Within r²SCAN ΔSCF on r²SCAN+rVV10 geometries, an O atom (bonded to C) of intact adsorbed CoCp(CO)2 on clean amorphous InGaZnO$_4$ surface (at a coverage of 0.86/nm²) (remark: not checked against measurements; one small patch, and a learned potential made the glass; a bond of the surface opens) is found to have a core-level O 1s binding-energy shift (relative to O bonded to C in gaseous CoCp(CO)2) of 0.14 eV, an initial-state part of the O 1s shift (relative to O bonded to C in gaseous CoCp(CO)2) of 1.20 eV and a final-state (screening) part of the O 1s shift (relative to O bonded to C in gaseous CoCp(CO)2) of -1.06 eV.